With MACE-MPA-0 (machine-learned potential), we obtain for tetragonal YSc₂ZrSb₂ (No. 107) (remark: without LO-TO splitting) a maximum zone-center phonon frequency (no LO-TO splitting) of 229 1/cm.
With DFT-PBEsol, we obtain for rhombohedral Au₂GeSb (No. 166) (remark: without LO-TO splitting) a maximum zone-center phonon frequency (no LO-TO splitting) of 144 1/cm.
Calculations on rhombohedral Y₅N (No. 166) with PET-OMAD-S (machine-learned potential) (remark: without LO-TO splitting) yield a maximum zone-center phonon frequency (no LO-TO splitting) of 384 1/cm.
With SevenNet-l3i5 (machine-learned potential), we obtain for Hf2WGa2 (P4/mbm) (remark: without LO-TO splitting) a maximum zone-center phonon frequency (no LO-TO splitting) of 282 1/cm.
With DFT-PBEsol, we obtain for monoclinic La₂PtSn₂ (No. 12) (remark: without LO-TO splitting) a maximum zone-center phonon frequency (no LO-TO splitting) of 171 1/cm.
Calculations on orthorhombic GdPd₂Si (No. 62) with SevenNet-0 (machine-learned potential) (remark: without LO-TO splitting) yield a maximum zone-center phonon frequency (no LO-TO splitting) of 300 1/cm.
With PET-MAD-S 1.6 (machine-learned potential), we obtain for tetragonal Hf₂PdGe₂ (No. 127) (remark: without LO-TO splitting) a maximum zone-center phonon frequency (no LO-TO splitting) of 260 1/cm.
Calculations on La3Ir2PtSn3 (P-62m) with PET-OMAD-S (machine-learned potential) (remark: without LO-TO splitting) yield a maximum zone-center phonon frequency (no LO-TO splitting) of 169 1/cm.
With DFT-PBEsol, we obtain for tetragonal KLiCrO₄ (No. 82) (remark: without LO-TO splitting) a maximum zone-center phonon frequency (no LO-TO splitting) of 917 1/cm.
With DFT-PBEsol, we obtain for triclinic Fe₂Sn₁₃ (No. 2) (remark: without LO-TO splitting) a maximum zone-center phonon frequency (no LO-TO splitting) of 287 1/cm.
Calculations on orthorhombic ScZr₅Rh₆ (No. 65) with MACE-MPA-0 (machine-learned potential) (remark: without LO-TO splitting) yield a maximum zone-center phonon frequency (no LO-TO splitting) of 212 1/cm.
Calculations on hexagonal LaHfAu₂Ga₂ (No. 187) with DFT-PBEsol (remark: without LO-TO splitting) yield a maximum zone-center phonon frequency (no LO-TO splitting) of 211 1/cm.
Calculations on tetragonal RbCaF₃ (No. 127) with DFT (LDA) (remark: without LO-TO splitting) yield a maximum zone-center phonon frequency (no LO-TO splitting) of 473 1/cm.
Calculations on tetragonal Nb₂Au₃ (No. 139) with SevenNet-0 (machine-learned potential) (remark: without LO-TO splitting) yield a maximum zone-center phonon frequency (no LO-TO splitting) of 220 1/cm.
With DFT-PBEsol, we obtain for tetragonal Sc₂MoSi₂ (No. 127) (remark: without LO-TO splitting) a maximum zone-center phonon frequency (no LO-TO splitting) of 433 1/cm.
With DFT-PBEsol, we obtain for BaSrMgPd (R3m) (remark: without LO-TO splitting) a maximum zone-center phonon frequency (no LO-TO splitting) of 260 1/cm.
Calculations on hexagonal Mg₃Y₃Pd₂Au (No. 189) with DFT-PBEsol (remark: without LO-TO splitting) yield a maximum zone-center phonon frequency (no LO-TO splitting) of 276 1/cm.
Calculations on Co4Al5Si (C2/m) with DFT-PBEsol (remark: without LO-TO splitting) yield a maximum zone-center phonon frequency (no LO-TO splitting) of 427 1/cm.
Calculations on orthorhombic Ca₂Ni (No. 63) with SevenNet-l3i5 (machine-learned potential) (remark: without LO-TO splitting) yield a maximum zone-center phonon frequency (no LO-TO splitting) of 231 1/cm.
Calculations on tetragonal TiTaNb₂N₄ (No. 99) with DFT-PBEsol (remark: without LO-TO splitting) yield a maximum zone-center phonon frequency (no LO-TO splitting) of 614 1/cm.
With PET-MAD-S 1.6 (machine-learned potential), we obtain for tetragonal Mg₅La₂Y (No. 139) (remark: without LO-TO splitting) a maximum zone-center phonon frequency (no LO-TO splitting) of 222 1/cm.
Calculations on MgNbCo2 (P4/mmm) with SevenNet-l3i5 (machine-learned potential) (remark: without LO-TO splitting) yield a maximum zone-center phonon frequency (no LO-TO splitting) of 272 1/cm.
Calculations on hexagonal YZrCu₂Ga₂ (No. 187) with PET-OMat-S (machine-learned potential) (remark: without LO-TO splitting) yield a maximum zone-center phonon frequency (no LO-TO splitting) of 229 1/cm.
With DFT-PBEsol, we obtain for CdSbO2Cl (P21/m) (remark: without LO-TO splitting) a maximum zone-center phonon frequency (no LO-TO splitting) of 592 1/cm.
With DFT-PBEsol, we obtain for tetragonal Ir₄Al (No. 87) (remark: without LO-TO splitting) a maximum zone-center phonon frequency (no LO-TO splitting) of 290 1/cm.
With PET-OMAD-S (machine-learned potential), we obtain for tetragonal LaScZn₂ (No. 123) (remark: without LO-TO splitting) a maximum zone-center phonon frequency (no LO-TO splitting) of 193 1/cm.
With EAM (force field), we obtain for orthorhombic Co₆Ni₃Cu (No. 38) (remark: without LO-TO splitting) a maximum zone-center phonon frequency (no LO-TO splitting) of 313 1/cm.
Calculations on hexagonal LaAg₃In₂ (No. 194) with PET-OMAD-S (machine-learned potential) (remark: without LO-TO splitting) yield a maximum zone-center phonon frequency (no LO-TO splitting) of 139 1/cm.
With DFT-PBEsol, we obtain for hexagonal Ag₃InGa₃ (No. 194) (remark: without LO-TO splitting) a maximum zone-center phonon frequency (no LO-TO splitting) of 202 1/cm.
Calculations on monoclinic La₃IrPt₂ (No. 12) with PET-MAD-S 1.6 (machine-learned potential) (remark: without LO-TO splitting) yield a maximum zone-center phonon frequency (no LO-TO splitting) of 147 1/cm.
With PET-OMAD-S (machine-learned potential), we obtain for tetragonal NbRhAl₂ (No. 123) (remark: without LO-TO splitting) a maximum zone-center phonon frequency (no LO-TO splitting) of 370 1/cm.
Calculations on YScGe2 (Pmc21) with DFT-PBEsol (remark: without LO-TO splitting) yield a maximum zone-center phonon frequency (no LO-TO splitting) of 231 1/cm.